amorphous oxide with a metal composition of In:Ga:Zn = 2:1:2, In atom (neighbours O at 2.11, 2.14, 2.20, 2.23 and 2.37 Å; H at 1.92 Å; nearest metal Zn at 2.96 Å; 1.92 Å from the defect) at an O vacancy holding one H (charge -1; as H on metal; the missing O was bonded to 3 In and 1 Ga; nearest metals Ga at 1.8 Å, In at 2.2 Å, In at 2.4 Å, In at 2.5 Å and Ga at 3.4 Å) by HSE06 ΔSCF on r2SCAN geometries (remark: not checked against measurements; a learned potential made the glass; it may ionize in a larger cell; metals trap two of the electrons, and in HSE06 such forms are almost never as stable as charge +1; without the cell's charged background, about 0.2 eV higher per unit of positive charge) => In 3d chemical shift in binding energy, referenced to the average of all In sites in the defect-free film -0.41 eV
reaction AlH3(N(CH3)3)* → AlH2(N(CH3)3)* + H* on Al/Sc-terminated Al3Sc(111) precovered with 2.5 Me-amd per nm², 2.03 nm² cell, Me-amd: N,N'-dimethylacetamidinate by rev-vdW-DF2 (remark: this method missed its lab check on clean surfaces' barriers; the layer rearranges into a higher form than its reference, and a lower one may exist) => E<sub>TS</sub> − E(gas-phase reactant) -0.99 eV
Ru-doped Σ7 (321)[-111] symmetric tilt grain boundary in fcc Ir, one solute atom per 0.83 nm² by PBEsol (remark: the same calculation in r2SCAN missed its lab check) => min E<sub>seg</sub> vs. substitutional solute in bulk Ir (E<sub>seg</sub> < 0: segregation favored) -0.03 eV
Cl-covered Ge(001)-2×1, reaction GeCl2(g) + Cl* → GeCl3* (insertion in a surface bond) at a surface Sn atom next to Ge, 2.56 nm² cell by ωB97M-V//r2SCAN+rVV10 (remark: not checked against measurements) => energy of adsorption before reaction, with negative values for bound states -0.43 eV, E<sub>rxn</sub> (product vs. separated reactants) -0.71 eV
Y at the Σ13 (431)[-111] symmetric tilt grain boundary in bcc Mo, one solute atom per 1.01 nm² by RPBE (remark: the same calculation in r2SCAN missed its lab check) => min E<sub>seg</sub> vs. substitutional solute in bulk Mo (E<sub>seg</sub> < 0: segregation favored) -1.55 eV
Ge wet-etch step modeled by Ge-Ge cleavage of the GeH<sub>2</sub>(GeH<sub>3</sub>)-GeH<sub>3</sub> cluster with HF in water, no further explicit waters, etchant at 1 mol/L, direct path with no adduct by r2SCAN-D4/SMD//B3LYP-D4 (remark: this method missed its lab check) => G(reactant complex) − G(separated reactants) at 25 °C 20.1 kJ mol⁻¹, ΔG(TS) relative to separated reactants (Ge–F formation, Ge–Ge scission, H transfer, 25 °C) 183.1 kJ mol⁻¹, Gibbs free energy of the product complex relative to the separated reactants at 25 °C 3.5 kJ mol⁻¹
a-Ga<sub>2</sub>O<sub>3</sub>, Ga atom (bonded to 4 O at 1.80 to 1.86 Å), defect-free, quenched sample 5 by HSE06 on r2SCAN geometries (remark: such values missed their lab check; a learned potential made the glass) => ⁷¹Ga quadrupolar coupling constant C_Q 13.4 MHz
indium (I4/mmm), body-centred tetragonal structure, in shear on (011) along [11-1], other stresses relaxed by r2SCAN (remark: in r2SCAN the structure is unstable, or nearly so, even before it's strained) => stored elastic energy under 1.4% shear deformation 0.1 meV/atom, stored elastic energy under 2.4% shear deformation 0.2 meV/atom, stored elastic energy under 3% shear deformation 0.3 meV/atom, stored elastic energy under 3.5% shear deformation 0.4 meV/atom, stored elastic energy under 3.9% shear deformation 0.5 meV/atom, stored elastic energy under 4.4% shear deformation 0.6 meV/atom
wurtzite gallium nitride, Fe-B pair (FeGa–BGa), charge 0, spin 5/2, about C1 symmetry, nucleus: B with 4 N at 1.65 to 1.68 Å, part of the defect, 3.12 Å from the atom with the most spin by HSE06 => C<sub>Q</sub>(¹¹B) 0.13 MHz, ∫(ρ↑ − ρ↓) dV over the atom's Voronoi cell 0.009 electrons, s-orbital spin population in the atom's PAW sphere 0.001 electrons, PAW-sphere p spin population of the atom 0.003 electrons
hydroxylated α-cristobalite SiO<sub>2</sub>(101) (single silanols, 4.9 OH/nm²), reaction O-Mg(C5H5)* + H2 → O-MgH* + CpH (co-reactant's ligand exchange; following O-H* + MgCp2 → O-Mg(C5H5)* + CpH; the grafted Mg is bonded to one O and one OH of the surface), 1.63 nm² cell by r2SCAN+rVV10 => calculated thin-slab E<sub>g</sub> including surface states prior to reaction 4.19 eV, calculated HOMO–LUMO gap of the thin slab at the TS (including surface states) 4.47 eV
a-In-Zn-O (cation ratio In:Zn = 5:1), O atom (neighbours Zn at 2.05 Å (which has 4 O), In at 2.09 Å (6 O), In at 2.09 Å (6 O), In at 2.19 Å (6 O)), defect-free, quenched sample 2, 1 eV broadening, energy scale calibrated to ZnO's measured peak by r2SCAN with a full core hole (remark: not checked against measurements; a learned potential made the glass) => oxygen K-edge photoabsorption cross section at peak 1 of 3 1.01 Mb, O K-edge absorption cross section at the 2nd of 3 peaks 0.62 Mb, O K-edge absorption cross section at the 3rd of 3 peaks 0.64 Mb
cobalt disilicide (Fm-3m), F bound to the Co vacancy, F next to 2 Si by RPBE on rescaled r2SCAN geometries (remark: not checked against measurements) => ZPE-uncorrected E<sub>bind</sub>(F_i–vacancy) with attraction taken as positive 1.16 eV, F–vacancy binding energy (relative to interstitial F, positive for attraction, with r2SCAN ZPE correction) 1.16 eV
SiHI(a) → SiI(a) + H(a) on Ti<sub>5</sub>Si<sub>3</sub>(0001)-Si/Ti by harmonic transition-state theory on r2SCAN+rVV10//rev-vdW-DF2 (remark: the same calculation in rev-vdW-DF2 missed its lab check on barriers; run without spin, with rev-vdW-DF2's change with spin added; the program warned about an electronic state) => lg(k<sub>fwd</sub>/s⁻¹) at 200 °C 3.2, lg(k<sub>fwd</sub>/s⁻¹) at 300 °C 5.0, lg(k<sub>fwd</sub>/s⁻¹) at 400 °C 6.3, log10 of the reverse rate coefficient in s⁻¹ per surface site at 300 °C, for unit coverages of the reacting species -0.5
InGaZnO<sub>4</sub> quenched into the amorphous state at 3 K ps⁻¹, O atom (bonded to 2 Ga and 1 Zn; 2.33 Å from the defect) at an O vacancy with one H 4.4 Å away (charge +1; as H on metal; the missing O was bonded to 2 Ga and 1 Zn; the metals nearest to the vacant site are Ga at 1.8 Å, Ga at 2.0 Å, Zn at 2.7 Å, Zn at 2.9 Å and Zn at 3.2 Å) by HSE06 on r2SCAN geometries (remark: such values missed their lab check; a learned potential made the glass; the sign means little, as η is near 1) => NQCC C_Q for ¹⁷O 5.66 MHz
Zn solute at the Σ5(210)[001] STGB in bcc W, one solute atom per 0.90 nm² by r2SCAN (remark: only its sign was checked against measurements; the fracture surfaces are metastable) => Rice-Wang change in cleavage work per impurity atom (negative when embrittling), impurity at its minimum-energy site on either cleaved surface -1.31 eV, segregation-induced change in ideal work of fracture per unit area, solute at its most stable site on either fracture surface -0.23 J/m2
bare NiSi (010) substrate (Pnma axes, b < a, c), C atom (bonded to 2 H, N and C; one of 2 alike) of intact adsorbed SiH3(NEt2), coverage 0.89 per nm² by RPBE ΔSCF on r2SCAN+rVV10 geometries (remark: not checked against measurements; the thin slab distorts; the surface is metastable, as it has a lower form) => core-level C 1s binding-energy shift (relative to C bonded to 2 H, N and C in gaseous SiH3(NEt2), after adding the adsorbate-free surface's work function) -0.86 eV
1H-NbS<sub>2</sub> monolayer, free-standing, with one top-side S point vacancy and one Ca atom by r2SCAN+rVV10 on rev-vdW-DF2 geometries (remark: this method missed its lab check; noisy, as this method makes the sheet falsely magnetic) => binding strength at the deepest site, measured from the isolated atom (positive if bound) 4.99 eV, transition-state energy relative to the isolated atom, for passage through the sheet -0.75 eV, energy change from an adatom on the pristine sheet to the most stable site 0.34 eV, energy relative to an adatom on the pristine sheet at the transition state for passing through 4.57 eV
interstitially incorporated Pd in amorphous ZrB<sub>2</sub>, relaxed from the largest voids, mean over sites by r2SCAN (remark: not checked against measurements; a learned potential made the glass) => solution energy with bulk palladium as the reference state -0.38 eV
a-Ga-Zn-O (cation ratio Ga:Zn = 5:1), O atom (bonded to 3 Ga and 1 Zn at 1.90 to 2.13 Å), defect-free, quenched sample 7 by r2SCAN (remark: such values missed their lab check; a learned potential made the glass; the sign means little, as η is near 1) => NQCC C_Q for ¹⁷O -2.27 MHz, electric field gradient asymmetry parameter 0.97
amorphous oxide with a metal composition of In:Ga:Zn = 3:2:1, In atom (neighbours O at 2.08, 2.10, 2.12 and 2.15 Å; H at 1.98 Å; nearest metal Zn at 2.82 Å; 1.98 Å from the defect) at an O vacancy holding one H (charge +1; as H on metal; the missing O was bonded to 2 In, 1 Ga and 1 Zn; nearest metals In at 2.0 Å, In at 2.1 Å, Ga at 2.7 Å, Zn at 2.9 Å and Zn at 3.0 Å) by r2SCAN (remark: not checked against measurements; a learned potential made the glass; without the cell's charged background, about 0.2 eV higher per unit of positive charge; with the core hole its sign may differ) => In 1s BE shift (initial state only) vs. mean In BE of the defect-free film -0.10 eV, initial-state ΔBE(In 1s) vs. the same atom without the defect -0.04 eV
alpha-Al2O3 (R-3c), Hg on Al's site, net spin 2 μB at charge +1 and 1 μB at charge 0 by HISS => mass-weighted structural difference ΔQ = (Σ m<sub>i</sub> ΔR_i²)^½ between charge states +1 and 0 2.08 amu^½ Å, max. atomic displacement, +1/0 0.13 Å
reaction Ru(C6H6)(chd)* → Ru(chd)* + C6H6* on Ru(10-11), chd: 1,3-cyclohexadiene by harmonic transition-state theory on r2SCAN+rVV10//rev-vdW-DF2 (remark: the same calculation in rev-vdW-DF2 missed its lab check on barriers; an adsorbate's ring lies on the surface, and has nearly left its metal; the path may rise further; only an estimate, as no saddle converged; further bonds break past the saddle) => log10 of the reverse rate coefficient in s⁻¹ per surface site at 300 °C, for unit coverages of the reacting species -22.7
Sb on Mo's site in amorphous MoN, mean over sites by r2SCAN (remark: not checked against measurements; a learned potential made the glass; other atoms move most in some hops; some hops don't start from their lowest state; sites were chosen for an easy hop of the host's atom) => energy barrier for hopping into an adjacent Mo vacancy 0.54 eV
[La(H<sub>3</sub>SiO<sub>4</sub>)<sub>2</sub>(H<sub>2</sub>O)<sub>6</sub>]⁺ cation in water, square antiprismatic, singlet, ligand bound by 2 O, protonated at O ×6; ligand, in any protonation state: silicate by ωB97M-V/SMD//B3LYP-D4 with 12 explicit outer waters => total IAO charge of the explicit outer hydration shell 0.23 e
silicon (Fd-3m), Lomer edge dislocation with an Zr interstitial, Burgers vector 1/2⟨110⟩, line along ⟨110⟩, glide plane (001), core structure: 5/7 ring, one defect per 15.4 Å of line by r2SCAN (remark: not checked against measurements; the crystal between the cell's cores is strongly sheared) => ε(+1/0) − E<sub>VBM</sub> in the bulk 0.64 eV, ε(0/-1) − E<sub>VBM</sub> in the bulk 0.70 eV
θ-TaN(0001)-Ta termination, clean, etch step CCl4(g) → CCl (on 3 Ta) + 3 Cl (each on 3 Ta) (CCl4 breaking its C-Cl bond), 0.89 nm² cell by r2SCAN+rVV10 (remark: not checked against measurements; no saddle was found; the surface is metastable, as it has a lower form) => activation barrier from the start of the path 0.00 eV
2H-WS2 (P63/mmc) with Cl on 6.25% of the S sites (2.3×10²¹ cm⁻³), bulk layered crystal, periodic array of neutral dopants, at the undoped r2SCAN+rVV10 lattice, site symmetry 3m, no spin-orbit coupling by r2SCAN on r2SCAN+rVV10 geometries (remark: not checked against measurements; another form is close in energy, and other methods may prefer it) => Fermi energy referenced to the CBM (RBA, dopant-free host, same electron density) 0.272 eV, rigid-band density of states at the Fermi level of the undoped host at the same electron concentration 1.6e+22 per eV per cm³
hexagonal lanthanum oxide (P-3m1), O-Si pair (O<sub>i</sub>–Si<sub>La</sub>), charge +2, spin 1/2, about Cs symmetry, nucleus: O with 1 O at 1.32 Å and 5 La at 2.58 to 3.20 Å, 1.32 Å from the atom with the most spin by PBEsol on HSE06 geometries => ¹⁷O isotropic hyperfine coupling constant -14.2 MHz, anisotropic part b of the ¹⁷O hyperfine interaction (A∥ = a<sub>iso</sub> + 2b) -56.0 MHz, ¹⁷O quadrupole coupling constant -13.5 MHz, ∫(ρ↑ − ρ↓) dV over the atom's Voronoi cell 0.327 electrons
amorphous oxide with a metal composition of In:Ga:Zn = 2:3:1, Ga atom (bonded to 4 O; 2.95 Å from the defect) at interstitial H (charge -1; as a hydroxyl; nearest metals Ga at 2.3 Å, In at 2.8 Å, In at 2.8 Å, In at 2.9 Å and Ga at 2.9 Å) by r2SCAN (remark: not checked against measurements; a learned potential made the glass; metals trap two of the electrons, and in HSE06 such forms are almost never as stable as charge +1; includes a lasting rearrangement of the glass; without the cell's charged background, about 0.2 eV higher per unit of positive charge; with the core hole its sign may differ) => Ga 1s BE shift (initial state only) vs. mean Ga BE of the defect-free film -0.29 eV, initial-state ΔBE(Ga 1s) vs. the same atom without the defect 0.21 eV
Ni2Al3 (P-3m1), Hf migration by the vacancy mechanism, starting from Hf on Ni's site and a vacancy of Ni, whose lowest pair has Hf moved to Al's site, rich limits set by the pure elements or spontaneous vacancies, ignoring other compounds by optB86b-vdW on r2SCAN geometries (remark: the same calculation in r2SCAN missed its lab check; may not be converged with the cell's size; an upper bound; diffusion in real samples may be far faster) => Ni-rich activation energy for diffusion via equilibrium vacancies 2.56 eV, Al-rich activation energy for diffusion via equilibrium vacancies 1.01 eV
Fe at the coincidence interface of Mo(110) with Ti-terminated TiN(111), substituting on the most compressed Mo site, one solute atom per 0.98 nm², matched at 14:13 surface cells, rotated by 0.8°, TiN strained by 0.2% and -2.7% by r2SCAN (remark: not checked against measurements; an idealized interface, with no sites tried inside the TiN) => energy change on moving the solute from a substitutional site in bulk Mo to the segregation site 0.12 eV
a single Cu adatom on monolayer WS2 under 3% of biaxial tension by transition-state theory on PBEsol with r2SCAN+rVV10's prefactor (remark: the same calculation in r2SCAN+rVV10 missed its lab check on barriers) => adatom hop rate per path along the easy diffusion direction at 25 °C 4.5e+07 s⁻¹, adatom hop rate per path along the easy diffusion direction at 100 °C 4.6e+08 s⁻¹, adatom hop rate per path along the easy diffusion direction at 250 °C 6.6e+09 s⁻¹, adatom hop rate per path along the easy diffusion direction at 400 °C 2.9e+10 s⁻¹